First-principles data

PBEsol predicts that the band of the scissor of NH2 bonded to Hf and Si (mixed with the scissor of NH2 bonded to Hf; 4 modes per cell) at the reacting site after the step N-HfCl3* + NH3 → N-HfCl2(NH2)* + HCl (earlier: HfCl4 binds at N-H and loses Cl as HCl) on (0001)-oriented β-Si3N4 with 6.0 NH2 and 6.0 NH surface species per nm² (1.5 nm² cell) (remark: not checked against measurements; the product may have lower forms) has an IR intensity per cell from the dynamic dipole normal to the surface of 33 km/mol.
PBEsol gives the band of the wag of GeH2 bonded to two Si (mixed with the twist of GeH2 bonded to two Si; 2 modes per cell) at the reacting site before the step H* + H* → H2(g) (with one atom from each of two neighbouring top atoms that aren't dimerised (GeH-H and GeH-H); each site atom also has an outer H) on H:Si(001)-2×1 (2.4 nm² cell) (remark: not checked against measurements) an IR intensity per cell from the dynamic dipole normal to the surface of 0.0 km/mol.
PBEsol gives the band of the bend of CH bonded to two C and Hf (mixed with the C-C stretch of CH bonded to two C and Hf; the highest in wavenumber of 6 such; 2 modes per cell) at the reacting site after the step O-H* + O-Hf(C5H5)(NMe2)2* → (O)2Hf(C5H5)(NMe2)* + HNMe2 (earlier: HfCp(NMe2)3 binds at O-H and loses NMe2 as HNMe2) on amorphous SiO2 with 4.1 OH per nm² (1.5 nm² cell) (remark: not checked against measurements; one small patch, and a learned potential made the glass; the product may have lower forms) an IR intensity per cell from the dynamic dipole normal to the surface of 1.0 km/mol.